Simulation summary

* ordered Cd0.5Zn0.5Te [No. 31], (001) in-plane biaxial strain of +2%: r²SCAN E(ε) − E(0) 6.614 meV/atom, average in-plane stress (σxx + σyy)/2 (tensile > 0) 1.684 GPa
* Mo2WTa2 [No. 69], ε_[001] = -1.6%, uniaxial: PET-OMAD-S (machine-learned potential) E(ε) − E(0) 2.544 meV/atom, uniaxial stress (+ tensile, − compressive) -3.187 GPa